compound	system	method	remark	surface stress component parallel to the 5.11 Å lattice vector (positive = tensile) [N/m]	surface stress component perpendicular to the 5.11 Å axis (positive in tension) [N/m]	magnitude of the surface stress fxy (x along the 5.11 Å cell edge) [N/m]
unsupported (001) nanosheet comprising 6 cationic layers of m-Hf₀.₅Zr₀.₅O₂ (P21/c)	hafnium and zirconium occupying alternate planes, 4 H₂O added to each face of the 27 Å² cell	r2SCAN+rVV10	not checked against measurements	-0.49	0.32	0.15